Q: What does transition-state theory on optB88-vdW//r2SCAN+rVV10 give for the reaction Mo(CO)5* + H2 → Mo(CO)4(H2)* + CO on amorphous SiO2 substrate (OH coverage 4.1 nm⁻²) on which Mo(CO)6 has reacted to give surface-bound Mo(CO)5 and free CO (1.45 nm² periodic slab, gas held at 10 Pa) (remark: not checked against measurements; a higher saddle may lie on the way; an unconfirmed saddle; from a constrained structure, not a true saddle; one patch of a glass that a learned potential made; the slab has a lower form)?
A: The log10 of the net turnover frequency in s⁻¹ at 150 °C, neglecting competing reactions is -10.3, the log10 of the net turnover frequency in s⁻¹ at 250 °C, neglecting competing reactions is -7.6, the log10 of the net turnover frequency in s⁻¹ at 350 °C, neglecting competing reactions is -5.8 and the log10 of the net turnover frequency in s⁻¹ at 450 °C, neglecting competing reactions is -4.5.

Q: What does PBEsol + Kubo-Greenwood give for antisite mixing between the sublattices of Al3Pt2 in P-3m1, #164 (S_LRO = 0.75, versus 1 for the ordered crystal and 0 for random site occupancy, static ions, orientational average) (remark: not checked against measurements; spin-orbit coupling, which is left out, would probably raise it)?
A: The electrical resistivity in the T → 0 limit is 111 μΩ cm.

Task: estimate the LC-ωPBE-D3(BJ)/SMD//B3LYP-D4 with no outer waters and a literature proton hydration energy result for the reaction [Cu(C2H3N3)(H2O)2]⁺ ⇌ [Cu(C2H3N3)(OH)] + H2O + H⁺ in aqueous solution (ligand, in any protonation state: 1,2,4-triazole) (remark: the same calculation in ωB97M-V/SMD missed its lab check; the method's mean absolute error on like measurements is 4.1 log units).
Answer: ionisation constant pKa at 25 °C 7.6

Task: estimate the ωB97M(2)//PBE0-D3(BJ) result for the gas-phase reaction ZnEt2(NMe3) → ZnEt2 + NMe3 (remark: not checked against measurements).
Answer: bond dissociation enthalpy at 298 K 44.3 kJ/mol

Task: estimate the r2SCAN+rVV10 result for ZrO2 (polar orthorhombic, No. 29) doped with Sc and Ta on 12.5% and 12.5% of the cation sites respectively (zero stress, single Zr24Sc4Ta4O64 SQS cell, homogeneous polarization switching with polar and spacer layers interchanged) (remark: another path to the same state is lower).
Answer: V‡ per cation site 35.48 Å³ and theoretical E_g (at the transition state) 4.54 eV

Q: What does r2SCAN give for interstitial B in TiAl3 in I4/mmm (most stable site, B next to 5 Al and 1 Ti, B taken from B2H6 with release of H2) (remark: not checked against measurements)?
A: The E_sol (no ZPE) is 1.06 eV and the heat of solution with zero-point correction is 0.71 eV.

Task: estimate the DD-PBE0 result for interstitial O in amorphous InGaZnO4 of low density (5.24 g/cm³) (at a site where it rests at charge 0 as a peroxide ion, with O bonded to Ga at 1.86 Å, In at 2.18 Å, and O bonded to Zn at 2.02 Å, In at 2.18 Å, Fermi level at the conduction band minimum, against ½O2) (remark: a learned potential made the glass; not checked against measurements, and a related check on crystals missed; one site in one model).
Answer: ΔE_f (charge 0) 0.82 eV and ΔE_f (charge -2) -1.97 eV

Q: What does transition-state theory on r2SCAN+rVV10 give for the reaction [C5H9O2]* + HfCp(NMe2)3 → NMe2* + [C5H9O2]Hf(C5H5)(NMe2)2 (HfCp(NMe2)3 = (cyclopentadienyl)tris(dimethylamido)hafnium) at a full inhibitor layer of pivalic acid (bound by tBuCOOH + NH2* → C5H9O2* + NH3; 3.4 per nm²), less one molecule per cell, on a-Si3N4 surface bearing 4.3 NH2 groups and 4.3 NH groups per nm² (1.16 nm² periodic slab, gas held at 10 Pa) (remark: not checked against measurements; from a constrained structure, not a true saddle; its edge-sharing tetrahedra may be unusually reactive; one patch of a glass that a learned potential made; the final products' energy is unknown; the slab has a lower form; with estimated vibrations)?
A: The log10 of the net turnover frequency in s⁻¹ at 150 °C, neglecting competing reactions is -48.1, the log10 of the net turnover frequency in s⁻¹ at 250 °C, neglecting competing reactions is -39.7 and the log10 of the net turnover frequency in s⁻¹ at 350 °C, neglecting competing reactions is -34.0.

Task: estimate the optB88-vdW//rev-vdW-DF2 result for Ta(CH3)2Cl surface species on an Al3Ta(110) slab with aluminum termination (remark: the same calculation in rev-vdW-DF2 missed its lab check).
Answer: E_form using solid Ta and CH4, HCl and H2 gases as references -0.13 eV

Task: estimate the r2SCAN result for an O atom (bonded to 1 In and 2 Ga; 2.65 Å from the defect) at an O vacancy holding two H (charge 0; as two H on metals; the missing O was bonded to 2 Ga and 1 Zn; nearest metals Ga at 1.7 Å, Zn at 2.0 Å, Ga at 2.0 Å, Ga at 3.1 Å and In at 3.4 Å) in non-crystalline In–Ga–Zn oxide with [In]:[Ga]:[Zn] = 1:3:2 (remark: not checked against measurements; a learned potential made the glass; with the core hole its sign may differ).
Answer: O 1s binding energy shift in the initial-state approximation, relative to the O mean in the pristine film 0.25 eV and change in the atom's initial-state O 1s binding energy on introducing the defect 0.11 eV

Task: estimate the ωB97M-V//PBE0-D3(BJ) result for the gas-phase reaction BH3(AsH3) → BH3 + AsH3 (remark: this method missed its lab check).
Answer: bond dissociation enthalpy at 298 K 62.9 kJ/mol, Gibbs free energy of reaction at 298 K and 1 bar 22 kJ/mol, Gibbs free energy of reaction at 500 K and 1 bar -5 kJ/mol and Gibbs free energy of reaction at 700 K and 1 bar -31 kJ/mol

Q: What does scalar-relativistic LDA give for the isolated neutral Ca–I diatomic system (lowest-lying state found, classical elastic scattering, repulsive part of the interaction, vs. relative kinetic energy) (remark: not checked against measurements)?
A: The σ_MT(E = 100 eV) is 5.01 Å², the σ_MT(E = 300 eV) is 2.95 Å², the σ_MT(E = 1000 eV) is 1.46 Å² and the σ_MT(E = 3000 eV) is 0.725 Å².

Q: What does B2GP-PLYP-D3(BJ)//ωB97X-D3(BJ) give for the gas-phase dissociative ionization e⁻ + Ta(tBu)F4 → Ta(tBu)F3 + F⁺ + 2 e⁻ (remark: not checked against measurements)?
A: The thermochemical threshold E_th(0 K) is 23.50 eV.

Task: estimate the rev-vdW-DF2//r2SCAN+rVV10 result for the reaction In(CH3)3(g) + NH2* → NH(In(CH3)2)* + CH4(g) (exchange with a surface group; the two bonds swap partners) at a surface Al atom on otherwise bare AlN(10-10) (H* on an N next to the site, 1.23 nm² cell) (remark: not checked against measurements; the reference surface relaxed to a lower form; the surface rearranged as it relaxed).
Answer: pre-reaction adsorption energy, negative when bound -2.10 eV

Q: What does harmonic transition-state theory on rev-vdW-DF2 give for the PH(a) → H(a) + P(a) step on a hexagonal MoSi2(10-11) slab terminated by Si (remark: this method missed its lab check on barriers)?
A: The log10(k_rev/s⁻¹) at 300 °C, per site at unit coverages is 6.7.

Q: What does r2SCAN+rVV10//rev-vdW-DF2 give for decomposition of adsorbed CH2C(CH)CH2 to adsorbed CH2CCH2 and adsorbed CH on Al/Ir-terminated IrAl(110) (remark: the same calculation in rev-vdW-DF2 missed its lab check)?
A: The intrinsic activation energy of the surface step, from the adsorbed reactant is 0.63 eV.

Task: estimate the optB88-vdW//rev-vdW-DF2 result for the reaction Al(N(CH3)2)(iPr-amd)* → Al(iPr-amd)* + N(CH3)2* on Al/Ni-terminated NiAl(110) (iPr-amd: N,N'-diisopropylacetamidinate) (remark: the same calculation in rev-vdW-DF2 missed its lab check; the saddle has no imaginary mode on a rigid slab; the saddle is mainly another motion than the bond's breaking).
Answer: intrinsic activation energy of the surface step, from the adsorbed reactant 1.05 eV

Q: What does ωB97M-V//ωB97X-D3(BJ) give for gaseous Ru(allyl)I(CO) (name: (allyl)(carbonyl)iodoruthenium)?
A: The ground-state spin multiplicity (2S + 1) is 1.

Q: What does CCSD(T)//ωB97X-D3(BJ) give for dissociative ionization of gaseous HfS by electron impact to form Hf⁺ + S + 2 e⁻ (remark: not checked against measurements; includes a large, rough spin-orbit shift; an atom's spin-orbit lowering may be too small)?
A: The thermochemical threshold E_th(0 K) is 12.47 eV.

Task: estimate the r2SCAN+rVV10//rev-vdW-DF2 result for the (221) face of Al2Pt in Fm-3m, #225 (outer planes as cut: Al2/Pt/Al2/Pt at depths of 0.0/0.5/1.0/1.5 Å) (remark: not checked against measurements; the surface reconstructs far from this termination).
Answer: γ_surf (at mid-range chemical potentials) 1.51 J/m^2

Q: What does harmonic transition-state theory on rev-vdW-DF2 give for SiCl3CH3* dissociation to SiCl2CH3* + Cl* on Si-terminated PtSi(011) (cell axes ordered b < a < c) (remark: this method missed its lab check on barriers)?
A: The decadic logarithm of the forward rate coefficient in s⁻¹ at 200 °C is 5.2, the decadic logarithm of the forward rate coefficient in s⁻¹ at 300 °C is 6.4, the decadic logarithm of the forward rate coefficient in s⁻¹ at 400 °C is 7.3, the log10(k_rev/s⁻¹) at 300 °C, per site at unit coverages is -5.4 and the log10 of the reaction probability per gas-surface collision at 300 °C is -6.5.

Q: What does rev-vdW-DF2 give for SiH2(NMe2)2 adsorbed on bare Cu(111) (intact molecule, surface coverage 1.14 nm^-2)?
A: The shortest Si_ads–Cu_surf bond distance is 2.38 Å.

Task: estimate the optB88-vdW//rev-vdW-DF2 result for the reaction SiI2OH* → SiIOH* + I* on Ru/Si-terminated CsCl-type RuSi(110) (remark: the same calculation in rev-vdW-DF2 missed its lab check).
Answer: intrinsic activation energy of the surface step, from the adsorbed reactant 0.18 eV

Q: What does HSE06 on r2SCAN geometries give for an O atom (bonded to 2 In and 2 Zn; 3.40 Å from the defect) at interstitial H (charge -1; as a hydroxyl; nearest metals Ga at 2.3 Å, Zn at 2.5 Å, Zn at 2.5 Å, Zn at 2.5 Å and Ga at 2.6 Å) in non-crystalline In–Ga–Zn oxide with [In]:[Ga]:[Zn] = 4:2:3 (remark: such values missed their lab check; a learned potential made the glass; it may ionize in a larger cell; metals trap two of the electrons, and in HSE06 such forms are almost never as stable as charge +1)?
A: The oxygen-17 quadrupolar coupling C_Q is -2.13 MHz.